Calculated properties

β-trisilicon tetranitride, Hg-on-Si substitution (Hg_Si), charge -1, spin 1/2, about Cs symmetry, nucleus: N with 3 Si at 1.73 to 1.74 Å, 2.58 Å from the atom with the most spin
functional: HSE06
¹⁴N HFC principal value A_ii (lowest in magnitude): 5.06 MHz
intermediate-magnitude principal value of the ¹⁴N hyperfine tensor: 5.19 MHz
largest-magnitude principal value of the ¹⁴N hyperfine tensor: 18.2 MHz
core spin-polarisation contribution to the ¹⁴N Fermi contact term: -4.18 MHz

aluminium nitride, Ca–Ge defect pair (Ca_Al–Ge_Al), charge -1, spin 1/2, about C1 symmetry, nucleus: N with 3 Al at 1.87 to 1.89 Å and 1 Ge at 2.01 Å, 2.01 Å from the atom with the most spin
functional: HSE06
remark: this charge is never the stable one
¹⁴N HFC principal value A_ii (lowest in magnitude): 61.1 MHz
intermediate-magnitude principal value of the ¹⁴N hyperfine tensor: 61.4 MHz
largest-magnitude principal value of the ¹⁴N hyperfine tensor: 76.6 MHz
core spin-polarisation contribution to the ¹⁴N Fermi contact term: -4.00 MHz